Calculated properties

According to r²SCAN, against HSE06's band edges, interstitial H in Ca3SiO [Pnma] has a formation energy of interstitial H⁺ at the valence-band top of 0.68 eV. At the r²SCAN+rVV10, against HSE06's band edges level, interstitial H in MgHg2S3 [Imm2] shows a formation energy of interstitial H⁺ at the valence-band top of -0.04 eV. According to r²SCAN+rVV10, against HSE06's band edges, interstitial H in Ag2HgSnTeS3 [Cm] has a formation energy of interstitial H⁺ at the valence-band top of 0.51 eV. At the r²SCAN+rVV10, against HSE06's band edges level, a hydrogen interstitial in In₅SnSb₃Te [P1, no. 1] shows a formation energy of interstitial H⁺ at the valence-band top of 1.09 eV. According to r²SCAN+rVV10, against HSE06's band edges, a hydrogen interstitial in Hg₃CdTe₄ [P4̄3m, no. 215] has a formation energy of interstitial H⁺ at the valence-band top of 1.29 eV. At the r²SCAN, against HSE06's band edges level, a hydrogen interstitial in LiIn₃As₂S₂ [P4̄m2, no. 115] shows a formation energy of interstitial H⁺ at the valence-band top of 0.50 eV. According to r²SCAN, against HSE06's band edges, interstitial H in Au3SnP7 [P21/m] has a formation energy of interstitial H⁺ at the valence-band top of 1.29 eV. According to r²SCAN+rVV10, against HSE06's band edges, a hydrogen interstitial in beta-SnS [Cmcm, no. 63] has a formation energy of interstitial H⁺ at the valence-band top of 1.20 eV.